Compound  Symmetry  Functional  Remark  Maximum zone-center phonon frequency (no LO-TO splitting) [cm-1]
orthorhombic BaLa$_2$S$_4$  Pnma  r²SCAN+rVV10  without LO-TO splitting  304
half-Heusler HfNiSi  -  r²SCAN  without LO-TO splitting  307
triclinic La$_4$Ti$_3$O$_{12}$  P-1  r²SCAN  has imaginary modes; without LO-TO splitting  727
monoclinic BiGa$_2$AlSe$_6$  C2/c  r²SCAN+rVV10  without LO-TO splitting  397
monoclinic ordered Cd$_{0.5}$Zn$_{0.5}$S  Cm  r²SCAN  without LO-TO splitting  322
Sm3NiGaS7  P63  r²SCAN  without LO-TO splitting  385
BiAl(BO3)2  C2, monoclinic  r²SCAN  without LO-TO splitting  1449
low-temperature argyrodite Li$_6$AsS$_5$I  -  r²SCAN  without LO-TO splitting  490
BaCaZnF6  Imma  r²SCAN  without LO-TO splitting  492
Na6CeO5  I4mm  r²SCAN  without LO-TO splitting  595
trigonal SrPtIrO$_6$  P312  r²SCAN  without LO-TO splitting  687
orthorhombic PtGeSe  Pca2$_1$  r²SCAN  without LO-TO splitting  260
trigonal CoGeRuO$_6$  P-31c  r²SCAN+U  without LO-TO splitting  667
monoclinic TiSi$_2$O$_6$  C2/c  r²SCAN  without LO-TO splitting  1133
monoclinic BiSbF$_8$  P2$_1$/m  r²SCAN+rVV10  without LO-TO splitting  688
tetragonal LiUO$_2$(PO$_4$)·4H$_2$O  P4/n  r²SCAN+rVV10  without LO-TO splitting  3546
SrCa4P8  C2/m  r²SCAN  without LO-TO splitting  464
Zr2Pd2AlBi  I-42d  r²SCAN  without LO-TO splitting  291
orthorhombic Ag$_2$S$_3$  Fdd2  r²SCAN+rVV10  has imaginary modes; without LO-TO splitting  446
orthorhombic NiGeS  Pca2$_1$  r²SCAN  without LO-TO splitting  380
Nb7Co6  R-3m  r²SCAN  without LO-TO splitting  313
orthorhombic Y$_3$Si$_4$  Cmcm  r²SCAN  has imaginary modes; without LO-TO splitting  363
monoclinic CrXeF$_6$  P2$_1$/c  r²SCAN+U+rVV10  without LO-TO splitting  767
cubic NiGaCr$_4$Se$_8$  F-43m  r²SCAN  without LO-TO splitting  298
rhombohedral molybdenum triboride  R-3m  r²SCAN  without LO-TO splitting  962
Hf3Ni4Bi2Sb2  I-42m  r²SCAN  without LO-TO splitting  226
BiScWO6  P-31c  r²SCAN  has imaginary modes; without LO-TO splitting  787
monoclinic BiAs$_3$Se$_6$  P2$_1$/m  r²SCAN+rVV10  without LO-TO splitting  257
La2PtO4  Cmce  r²SCAN  without LO-TO splitting  606
tetragonal CuHg$_2$GaS$_4$  I-4  r²SCAN  without LO-TO splitting  339
Sm2Co(SO4)2(TeO3)2  P-1  r²SCAN+U  without LO-TO splitting  1165
tetragonal SrZnAsF  P4/nmm  r²SCAN  without LO-TO splitting  296